DFT results

- the aqueous cleavage of the Si-O bond of Si(OH)3-OAl(OH)2(H2O) (a cluster model of a silicate of Al) by water, 3 further explicit waters, in pure water, associative path: r2SCAN-D4/SMD//B3LYP-D4 (remark: this method missed its lab check; includes the metal's uptake of water; the metal may hold too few waters; forms with a further bridge, which can be much lower, were left out) ΔG(separated reactants → reactant complex) at 25 °C -28.8 kJ/mol, Gibbs free energy of the first transition state (Si-O bond formation and H transfer) relative to the separated reactants at 25 °C 45.0 kJ/mol, ΔG(INT1, adduct) at 25 °C relative to separated reactants 42.9 kJ/mol, Gibbs free energy of TS2 (2 H transfers) relative to the separated reactants at 25 °C 48.1 kJ/mol, ΔG of the second intermediate vs. separated reactants (adduct, 25 °C) 35.0 kJ/mol, free energy at 25 °C of the third activated complex (cleavage of the Si-O bond) with the separated reactants taken as zero 38.8 kJ/mol